Computed values

AlB2-type ScB2 [P6/mmm], vanadium-for-Sc substitution, 1-in-8 replacement
functional: HSE06
near-Fermi-level density of states (DOS, window half-width ≈ 0.4 eV): 0.187 states/eV per atom

Cd1 Cu2 S3 Se1 Si1 [Cm], As_S center (site 1 of 2), 1-in-12 replacement
functional: HSE06
substitution energy: 2.1 eV

Cu4Al3 [R-3], neutral H interstitial, 28-atom cell, Al-rich
functional: PBEsol
formation enthalpy: 1.1 eV

PtSnTe [Pca21], (100) surface, 6.5 Å film
functional: PET-OMAD-S (machine-learned potential)
specific surface energy: 0.8 J/m²

B1 Br1 Mg2 N2, (010) thin film, thickness ~10 Å, P replacing the outermost B atoms
functional: HISS
electron affinity χ: 2.5 eV

Ti2HgCl4 [C2/m]
functional: vdW-DF-cx
modulus of rigidity (Hill average): 18.01 GPa
Hill-averaged Young's modulus: 45.07 GPa
Poisson's ratio (Hill): 0.252

C2 Ge5 P1 Si6 Sn2 [Cm], intermediate defect pair
functional: mBEEF
remark: doubtful: it includes the strain energy of another functional's geometry
defect pairing energy (negative when pairing is favourable): 0.057 eV

Al2 As2 In3 Sb3 [Cm], Cd_Al center (site 2 of 2), 1-in-6 replacement
functional: PBEsol+D3(BJ)
remark: doubtful: it includes the strain energy of another functional's geometry
substitution energy: 0.2 eV

Ga2 Mn1 O4(1 1 0) surface [C2/m], 5.7 Å slab
functional: r²SCAN
remark: not the ground state
ionization potential: 4.7 eV

4H-Ge, Re_Ge center (site 2 of 2), 1-in-32 replacement
functional: PBEsol
remark: doubtful: the moment doesn't fit the electron count, so bands are partly filled on this k-mesh
calculated electronic gap between occupied and empty levels: 0.000 eV

Al1 As1 Ga1 N1(1 0 0) surface [Pmn2_1], 8.7 Å slab
functional: PBEsol
specific surface energy: 0.7 J/m²

Mn1 O5 Se2(0 0 1) surface [C2/c], 12.7 Å slab
functional: r²SCAN
specific surface energy: 0.2 J/m²

Cl1 H1 Ni1 O1 [P6_3mc]
functional: r²SCAN
mean atomic volume: 12 Å³ per atom

Cl1 H2 Nd1 O2(0 1 0) surface [P2_1/m], 3.8 Å slab
functional: HSE06
total magnetic moment per atom: 0.5 Bohr magnetons per atom

Co1 Pd1 Pt1 V1(1 0 0) surface [I-4m2], 7.5 Å slab
functional: PBEsol
remark: doubtful
near-Fermi-level density of states (DOS, window half-width ≈ 0.2 eV): 1.157 states/eV per atom
spin polarisation near the Fermi level: -55.12 %
maximum spin magnetic moment on a single atom: 1.467 Bohr magnetons

Al4 Ga1 P1 Sb4(1 0 0) surface [Imm2], 6.4 Å slab
functional: TASK
ionization potential: 5.3 eV